Computed values

formula, space group, case, method, remark, result
Cu, Fm-3m, "cleavage through a sheet of Ga on Cu sites in the (111) plane, 4.52 Ga per nm² or 1 per 4 primitive cells of the plane, neutral cell, cut between atomic planes 2.06 Å apart", PBEsol on rescaled r²SCAN geometries, not checked against measurements, relaxed work of separation W_sep (both surfaces combined) 2.90 J m-2
Al, Fm-3m, "cleavage on the (110) plane, cut between atomic planes 1.41 Å apart", PBEsol on rescaled r²SCAN geometries, not checked against measurements, "relaxed W_sep (1×1 cell, total for the two surfaces) 2.35 J m-2; unrelaxed work of separation (both surfaces combined) 2.38 J m-2; critical stress σc for rigid cleavage, estimated at the r²SCAN peak-stress opening 12.5 GPa"